Formula	Symmetry	Case	Method	Remark	Result
orthorhombic Mn2TiSe4	Cmmm	-	DFT-r2SCAN	-	D_calc 5.17 g cm⁻³; signed distance to the hull of all other phases (positive above) 49 meV atom⁻¹; crystal binding energy relative to isolated atoms 4.08 eV/atom
cubic W3Al(100)	Pm-3n	-	DFT-r2SCAN	-	vacuum work function 4.51 eV
orthorhombic CaMo4Au2	Cmmm	-	DFT-r2SCAN	-	D_calc 10.75 g cm⁻³; signed distance to the hull of all other phases (positive above) 66 meV atom⁻¹; crystal binding energy relative to isolated atoms 4.75 eV/atom; N(EF) 0.49 per eV per atom
rock-salt PbSe	Fm-3m	(311) surface	DFT-r2SCAN	-	surface energy per unit area 0.33 J m⁻²
triclinic In3WO6	P-1	-	DFT-HSE06	the magnetic order is undecided	magnetization M 0.00 Bohr magnetons per atom
tetragonal KNaMoO2F4(211)	P4/nmm	-	r2SCAN+rVV10	-	surface energy per unit area 0.15 J m⁻²
K2Ca(SO4)2·H2O	P21/m	-	r2SCAN+rVV10	-	shear modulus 20 GPa; E 52 GPa
CsPbBi	P212121	-	DFT-r2SCAN	-	D_calc 6.29 g cm⁻³; signed distance to the hull of all other phases (positive above) 47 meV atom⁻¹; crystal binding energy relative to isolated atoms 2.30 eV/atom
triclinic W3Se5S5	P1	-	DFT-HSE06	-	calculated smallest direct gap 2.12 eV
K4Re2OCl10	I4/mmm	-	r2SCAN+rVV10	-	largest atomic magnetic moment 1.05 Bohr magnetons; μ0M 0.00 T; energy gain of the FM state over the most stable alternative spin configuration -299 meV per magnetic atom
monoclinic CuMg4V2O10	C2/m	-	DFT-HSE06	-	calculated E_gap 1.80 eV
tetragonal HfNbMoAu	P4/nmm	-	DFT-r2SCAN	-	compression modulus 180 GPa
monoclinic PdAgGa2	C2/m	-	DFT-r2SCAN	-	volume per atom 16.5 Å^3/atom
trigonal Ti2SnS6	P-31m	-	DFT-HSE06	-	calculated E_gap 0.70 eV
hexagonal RbKBa3Fe4WO13	P63mc	-	DFT-r2SCAN	-	E_form -2.29 eV/atom
Li10ZnSn4Te5Se9	R3	-	HSEsol	-	volume per atom 26.8 Å^3/atom